| formula | symmetry | case | method | remark | mean phonon-defect scattering rate from the force-constant change alone (1.5 THz) [ns⁻¹] |
|---|---|---|---|---|---|
| ZnInGaO4 | R3m | sodium atom occupying a gallium lattice site, ordered host, 1×10²⁰ defects per cm³ in charge state -2, excluding free-carrier scattering | PBEsol (partly with r2SCAN force constants) + T-matrix and Boltzmann transport | the same calculation in r2SCAN missed its lab check on dopants that give free carriers; the defect's scattering is probably a little low; the real, disordered material conducts heat much less well | 2.8 |